the reaction (CH3)2NNH2* → N(CH3)2* + NH2* on Ru(0001); rev-vdW-DF2; breaking N–N bond length in the transition state: 1.93 Å; ν‡ (magnitude of the imaginary frequency, fixed slab): 341 1/cm; net Bader charge on the adsorbate in the activated complex: -0.11 e; ZPE correction to the forward barrier: -0.11 eV